Calculated properties

RPBE gives Pt diffusion along the [1-100] symmetric tilt boundary with a (11-21) boundary plane in hcp Ru (remark: the same calculation in r2SCAN missed its lab check) a segregation energy from its most stable site in bulk Ru (negative if bound) of -0.14 eV.
r2SCAN with half a core hole gives an O atom (neighbours Zn at 1.95 Å (which has 4 O), Ga at 2.02 Å (4 O), Zn at 2.05 Å (4 O), Zn at 2.12 Å (4 O); 3.97 Å from the defect) at an O vacancy (charge +2; the missing O was bonded to 3 Ga; nearest metals Ga at 2.5 Å, Ga at 3.3 Å, Zn at 3.3 Å, Zn at 3.4 Å and Ga at 3.5 Å) in amorphous Ga-Zn mixed oxide with a molar Ga-to-Zn ratio of 2:1 (broadening of 1 eV, energy axis shifted so the ZnO peak matches experiment) (remark: not checked against measurements; a learned potential made the glass; includes a lasting rearrangement of the glass) a peak cross-section of the O K-edge absorption (1st of 2 peaks) of 1.69 Mb and a peak cross-section of the O K-edge absorption (2nd of 2 peaks) of 0.69 Mb.
G0W0@ωB97X-D3(BJ)//ωB97X-D3(BJ) predicts that gaseous SbH2(tBu) (name: (tert-butyl)dihydridoantimony) (remark: not checked against measurements) has a binding energy of occupied level 8 (counted from the highest, with levels of like energy grouped) of 17.4 eV, a binding energy of occupied level 9 (counted from the highest, with levels of like energy grouped) of 18.8 eV, a binding energy of occupied level 10 (counted from the highest, with levels of like energy grouped) of 22.4 eV and a binding energy of occupied level 11 (counted from the highest, with levels of like energy grouped) of 25.4 eV.
r2SCAN+rVV10 gives the etch step H(g) → H (on its neighbour Si), with the surface's Ge-Si parted (the first reaction of H• near the Ge-Si back bond of (*Si)2(*SiF)GeF) on Si₀.₅Ge₀.₅(100)-2×1 capped with one F per dimer atom (near the site: one Si atom starts bonded to Si at 2.35, Ge at 2.39, Ge at 2.40, Ge at 2.40 Å, 1.22 nm² cell) (remark: this method missed its lab check on barriers; another bond may react more easily; no saddle was found; one random arrangement of the alloy; semilocal DFT tends to lower or remove radicals' barriers) an activation barrier (from the start of the path) of 0.00 eV.
HISS gives an arsenic dangling bond with three Ga neighbours plus an added H atom, near the interface of a HfO₂ on GaAs(110) stack (interface 2: lower (110) face of GaAs abutting HfO₂, 1.1 Å into GaAs) (remark: one site in one model; a lower structure may be missing; the passivant doesn't stay bonded at the defect; the defect moves or rebonds away from this site; its depth differs with its charge; not checked against measurements) a binding energy (positive if bound) relative to a free H atom (charge -1 before and after) of 1.63 eV.
PBEsol ΔSCF on r2SCAN+rVV10 geometries predicts that a C atom (in C4H10AlO; bonded to 3 H and C; one of 2 alike) of the adsorbed product of the step O-H* + AlMe2(OiPr) → O-AlMe(OiPr)* + CH4 on hydroxyl-terminated wurtzite ZnO(0001) with bridging OH at a surface density of 5.6 nm⁻² (coverage 0.92 × 10¹⁴ cm⁻²) (remark: not checked against measurements; the slab has an unscreened polarization field; the product may have lower forms) has a core-level C 1s binding-energy shift (relative to C bonded to 3 H and C in gaseous AlMe2(OiPr)) of -2.03 eV.
HSE06 hybrid DFT gives Si on Al's site next to Si on Al's site in theta-Al2O3 (space group C2/m) (charge +1, spin 1/2, on the Al site with 4 O at a mean 1.77 Å and the Al site with 4 O at a mean 1.77 Å, about Cs symmetry) (remark: this charge is never the stable one) a net spin on all the Al atoms of 0.05 electrons, a net spin on all the O atoms of 0.42 electrons and a net spin on all the Si atoms of 0.53 electrons.
ωB97M-V//ωB97X-D3(BJ) predicts that the gas-phase oxidative addition Rh(CH2CHCH2)(CO) + SiH2Cl2 → Rh(CH2CHCH2)(SiH2Cl)Cl(CO) (remark: this method missed its lab check on transition metals' reaction enthalpies; an atom bridges the metal and another atom in the product) has a reaction enthalpy at 298 K of -104.4 kJ/mol, a Gibbs energy of reaction at 100 °C and 1 bar of -38.1 kJ/mol, a Gibbs energy of reaction at 200 °C and 1 bar of -19.9 kJ/mol, a Gibbs energy of reaction at 300 °C and 1 bar of -1.7 kJ/mol and a Gibbs energy of reaction at 400 °C and 1 bar of 16.2 kJ/mol.
r2SCAN + T-matrix and Boltzmann transport gives a H_O center in monoclinic ZrO₂ (O_3c site, defect charge -1, scattering by carriers omitted, directional average) (remark: this method missed its lab check on dopants that give free carriers; the defect's scattering is probably a little low; the change in the bonds probably reaches beyond the atoms calculated; the host's anharmonic force constants fit less well than usual; sensitive to a small gap between the defect's levels) a lattice thermal conductivity at 300 K (1e17 defects/cm³) of 10.8 W/(m K), a lattice thermal conductivity at 300 K (1e18 defects/cm³) of 10.7 W/(m K), a lattice thermal conductivity at 300 K (1e19 defects/cm³) of 10.6 W/(m K), a lattice thermal conductivity at 300 K (1e20 defects/cm³) of 9.20 W/(m K) and a lattice thermal conductivity at 300 K (1e21 defects/cm³) of 5.45 W/(m K).
LAK on r2SCAN geometries gives an O atom (bonded to 3 Ga; 2.77 Å from the defect) at an O vacancy (charge +2; the missing O was bonded to 3 Ga; nearest metals Ga at 2.6 Å, Ga at 2.7 Å, Ga at 2.8 Å, Ga at 3.0 Å and Ga at 3.4 Å) in amorphous Ga-Zn oxide (Ga:Zn = 5:1) (remark: such values missed their lab check; a learned potential made the glass) a quadrupole coupling C_Q of ¹⁷O of 5.71 MHz.
r2SCAN meta-GGA gives a regular As–As bond with a single additional F atom, near the Al₂O₃/As-terminated GaAs(001) interface (depth 1.0 Å in the GaAs, upper As-terminated (001) face against Al₂O₃, interface 1) (remark: one site in one model; the passivant doesn't stay bonded at the defect; the defect moves or rebonds away from this site; includes a wider rearrangement of the stack; not checked against measurements) a binding energy (positive if bound) relative to a free F atom (charge -1 before and after) of 6.19 eV, a binding energy (positive if bound) relative to a free F atom (Fermi level at the VBM of GaAs) of 4.98 eV, a binding energy (positive if bound) relative to a free F atom (Fermi level at mid-gap of GaAs) of 5.41 eV and a binding energy (positive if bound) relative to a free F atom (Fermi level at the CBM of GaAs) of 5.83 eV.
optB88-vdW//rev-vdW-DF2 gives the surface reaction Al(CH₃)₃Cl(ads) + TiCl₃(ads) → Al(CH₃)₂Cl(ads) + Ti(CH₃)Cl₃(ads) on Al-terminated Al₃Ti(110) (remark: the same calculation in rev-vdW-DF2 missed its lab check; the path's real top is probably higher; only an estimate, as no saddle converged; the top lies below the separated reactants or products) an activation barrier from the separately adsorbed reactants of -0.04 eV.
LAK ΔSCF on r2SCAN geometries predicts that an O atom (of a hydroxyl; neighbours In at 2.19 Å (which has 5 O), In at 2.27 Å (6 O), In at 2.29 Å (6 O); H at 0.987 Å; 0.99 Å from the defect) at interstitial H (charge +1; as a hydroxyl; nearest metals In at 2.6 Å, In at 2.7 Å, In at 2.8 Å, Zn at 3.0 Å and In at 3.1 Å) in amorphous In-Zn mixed oxide with a molar In-to-Zn ratio of 1:1 (remark: a learned potential made the glass; without the cell's charged background, about 0.2 eV higher per unit of positive charge) has a core-level O 1s binding-energy shift (relative to its element's mean in the defect-free film) of 1.66 eV.
r2SCAN+rVV10//rev-vdW-DF2 gives NH3 adsorbed on Ir(111) precovered with 1.2 (Cp) per nm² (1.61 nm² cell) (remark: the same calculation in rev-vdW-DF2 missed its lab check on clean surfaces; the clean surface's cell may differ in width) a change in adsorption energy from the clean surface (positive if weaker) of 0.28 eV.
B3LYP-D4/C-PCM gives the aqueous cleavage of the Si-N bond of Si(SiH3)2(NH2)-NHSiH3 (a cluster model of silicon-rich nitride) by HF2⁻ (3 further explicit waters, etchant at 1 mol/L, associative path) (remark: this method missed its lab check; probably overstates the barrier, as another protonated group would leave first; ωB97M-V's Si-N barriers are far below those from measured etch rates) a Gibbs energy rise at 25 °C (between the two points that set ωB97M-V's barrier) of 57.2 kJ/mol.
ωB97M-V//ωB97X-D3(BJ) predicts that the gas-phase formation of HfClF₃ and BCl₂F from HfF₄ and BCl₃ via ligand exchange (remark: not checked against measurements) has a reaction enthalpy at 298 K of -39.6 kJ/mol, a Gibbs energy of reaction at 100 °C and 1 bar of -47.0 kJ/mol, a Gibbs energy of reaction at 200 °C and 1 bar of -48.9 kJ/mol, a Gibbs energy of reaction at 300 °C and 1 bar of -50.6 kJ/mol and a Gibbs energy of reaction at 400 °C and 1 bar of -52.3 kJ/mol.
HSE06 hybrid DFT predicts that C on Si's site next to F on C's site in 4H-SiC (space group P63mc) (4H polytype, charge 0, spin 1/2, on the hexagonal site of Si and the quasi-cubic site of C, about Cs symmetry, nucleus: Si with 4 C at 1.89 to 1.93 Å, 3.02 Å from the atom with the most spin, mean of 2 alike) (remark: the isotropic part lacks core polarization) has an isotropic ²⁹Si hyperfine coupling a of -21.1 MHz and an axial ²⁹Si hyperfine coupling b (A∥ = a + 2b) of -1.64 MHz.
r2SCAN+rVV10//rev-vdW-DF2 predicts that Al(N(CH3)2)2I adsorbed on Al/Cu-terminated θ-CuAl2(101) (remark: the same calculation in rev-vdW-DF2 missed its lab check on binding energies) has a harmonic free energy of adsorption at 10 Pa (200 °C) of -1.21 eV, a harmonic free energy of adsorption at 10 Pa (300 °C) of -0.89 eV and a harmonic free energy of adsorption at 10 Pa (400 °C) of -0.57 eV.
r2SCAN+rVV10 gives the reaction Zn(HCOO)* + F* → ZnF(HCOO)(g) at the added Zn atom (originally bonded to 5 F) on (110) surface of ZnF₂ with one extra ZnF₂ unit (1.65 nm² supercell) (remark: not checked against measurements) a desorption energy of the etch product of 2.99 eV.
RPBE//r2SCAN+rVV10 gives the etch step (*Ge)2(*GeCl)SiCl + Cl(g) → (*Ge)(*GeCl)SiCl2 + *Ge• (Cl• breaking the Si-Ge back bond, from the Si side; Ge in place of three of the site's Si neighbours) on Si(100)-(2×1) slab fully Cl-capped at the dimers, one Cl per dimer atom (1.18 nm² supercell) (remark: r2SCAN+rVV10 missed its lab check on barriers; a structure isn't fully relaxed; its electronic state is in doubt; semilocal DFT tends to lower or remove radicals' barriers; the saddle covers only part of the step; the saddle may be that of another motion) an activation barrier (from an intermediate) of 0.25 eV.
r2SCAN on HSE06 geometries gives a nearest-neighbor Zr_Y–Oᵢ pair in cubic Y₂O₃ (space group Ia-3, #206) (charge 0, spin 1/2, on the Y site with 6 O at a mean 2.28 Å, about C1 symmetry, nucleus: O with 1 O at 2.17 Å, 1 Zr at 2.20 Å and 3 Y at 2.27 to 2.48 Å, 2.17 Å from the atom with the most spin) (remark: this charge is never the stable one; in a test radical the isotropic part was over 25% off the all-electron value) an isotropic ¹⁷O hyperfine coupling a of -82.0 MHz and an axial ¹⁷O hyperfine coupling b (A∥ = a + 2b) of -55.3 MHz.
r2SCAN meta-GGA gives a Ga atom (bonded to 4 O; 2.66 Å from the defect) at interstitial H (charge -1; as H on metal; nearest metals Ga at 1.6 Å, Ga at 2.0 Å, Ga at 2.7 Å, Ga at 2.9 Å and Ga at 2.9 Å) in amorphous Ga2O3 (remark: not checked against measurements; a learned potential made the glass; usually not the lowest form at this charge; without the cell's charged background, about 0.2 eV higher per unit of positive charge; with the core hole its sign may differ) an initial-state Ga 1s binding-energy shift (relative to its element's mean in the defect-free film) of -0.27 eV and an initial-state Ga 1s binding-energy shift (relative to the same atom without the defect) of -0.21 eV.
ωB97M-V//ωB97X-D3(BJ) predicts that the gas-phase protolysis Hf(NH2)2F2 + NH3 → Hf(NH2)3F + HF (remark: this method missed its lab check on transition metals' reaction enthalpies) has a reaction enthalpy at 298 K of 114.0 kJ/mol, a Gibbs energy of reaction at 100 °C and 1 bar of 117.3 kJ/mol, a Gibbs energy of reaction at 200 °C and 1 bar of 117.6 kJ/mol, a Gibbs energy of reaction at 300 °C and 1 bar of 117.7 kJ/mol and a Gibbs energy of reaction at 400 °C and 1 bar of 117.5 kJ/mol.
r2SCAN-D4//ωB97X-D3(BJ) gives gas-phase SiH₂Cl₂ activation by RuH₂(PF₃)₃ through oxidative addition to yield RuH₂(SiH₂Cl)Cl(PF₃)₃ (remark: the same calculation in ωB97M-V missed its lab check on activation energies) an activation enthalpy at 298 K (from separated reactants, singlet path) of -32.3 kJ/mol.